DFT results

[DFT (LDA)] rhombohedral CaGeF6 [R-3m, rhombohedral] (remark: doubtful: it includes the strain energy of another functional's geometry): structural energy difference relative to the R-3 form = 48.77 meV/atom
[DFT (PBEsol)] cubic NbLaSr2O6 [Fm-3m, cubic]: structural energy difference relative to the R-3 form = 133.0 meV/atom